With DFT-PBEsol, we obtain for substitutional Ga on the Ge site (next to 1 Au, 3 Pt and 6 Zn) in PtAuZn2Ge2 in R3m (sublattice concentration 1/8) an a-axis length of 4.222 Å, a cell length c of 20.85 Å, an average of the 10 shortest interatomic distances from the doping site of 2.813 Å and a volume change per atom of -0.130 %.

Calculations on chalcopyrite ZnGeP2 in I-42d with DFT-PBE (remark: doubtful) yield a ⟨ε∞⟩ of 12.23 and a polarization-averaged long-wavelength refractive index of 3.497. When ZnGeP2 (I-42d) is measured, the electronic permittivity is 10.07 (chalcopyrite) and the refractive index is 3.14 (at 2300 nm).

With DFT-r2SCAN, we obtain for SnWO5 in Pmc2_1 (remark: doubtful) a ρ of 6.891 g/cc, an average distance from each atom to its closest neighbor of 1.909 Å and an average distance between Sn and its 4 nearest neighbours of 2.022 Å.

With DFT-PBEsol, we obtain for B6P4SbAs in C222 a bulk modulus B0 of 151 GPa.

Calculations on substitutional Ta on the Mo site in CaMoO4 in I4_1/a (25% Ta-doped) with DFT (LDA) yield an a-axis length of 5.150 Å, a cell length c of 10.96 Å, an average of the 4 shortest interatomic distances from the doping site of 1.860 Å and a volume change per atom of -0.333 %.

With r2SCAN+rVV10, we obtain for a neutral H interstitial in C in C2/m (supercell size: 36 atoms, reference: pure elements) (remark: doubtful: it includes the strain energy of another functional's geometry) a formation enthalpy of 2.83 eV.

Calculations on the (010) surface of Ta2O5 in Cmmm (19.5 Å film) with WC (remark: doubtful: it includes the strain energy of another functional's geometry) yield a specific surface energy of 0.73 J/m2.

Calculations on Sn3SiGe2 in Imm2 with rSCAN yield a DOS within ~0.4 eV of EF of 0.083 states/eV per atom.

With DFT-PBE, we obtain for Sb4SeTe5 in C2/m a shortest interatomic contact of 3.004 Å.

Calculations on a neutral In vacancy in CuPt-ordered InGaP2 in R3m (supercell size: 28 atoms, reference: pure elements) with DFT-PBEsol yield a formation enthalpy of 3.70 eV.

With DFT-PBEsol, we obtain for a neutral Hg self-interstitial in Hg3Zn3Se5Te in P3m1 (36-atom supercell) a maximum change in position of a host atom of 1.662 Å.

With DFT-r2SCAN, we obtain for a neutral Sb-on-Al antisite defect in cubic AlSb (supercell size: 54 atoms, chemical potential limit: Sb-rich) (remark: doubtful: it includes the strain energy of another functional's geometry) a formation enthalpy of 1.59 eV.